DFT results

thermal-mode ALD of CoSi, step 1 Co(CH2CHCH2)(CO)3, step 2 SiH3CH3, on the CoSi(100) growth surface with both Co and Si in the terminating layer, doses: 10 Pa for 2 s then 100 Pa for 10 s, with 5 s purges / a mean-field microkinetic model on rev-vdW-DF2 (worse than guessing on published processes) (remark: this model missed its lab check; growth from the precursor alone may be false; the model has no sink for the precursor's carbon, so any that stays limits growth; no growth of CoSi, with solid C favoured; that may be false, as this functional puts deposition too far uphill) / net Co growth per cycle at 200 °C 0.12 atoms/nm² / net Si growth per cycle at 200 °C 0.25 atoms/nm²